First-principles data

SiCl2SiCl3* dissociation to SiCl3* and SiCl2* on the silicon-terminated (021) surface of C49-phase TiSi2 (a < c < b setting) by RPBE//rev-vdW-DF2 (remark: not checked against measurements) → reaction energy (each species adsorbed separately) -0.48 eV
GaCl3 adsorbed on amorphous InGaZnO4 with 6.9 OH per nm², coverage 0.86 per nm², intact by r2SCAN+rVV10 (remark: one small patch, and a learned potential made the glass; the surface is metastable, as it has a lower form; at best metastable, as a reacted form is lower in r2SCAN+rVV10) → shortest bond from adsorbate Ga to surface O 1.89 Å, shortest hydrogen bond (O-H···Cl, from the surface's H to the acceptor) 2.20 Å, largest change in Ga-Cl bond length on adsorption 0.093 Å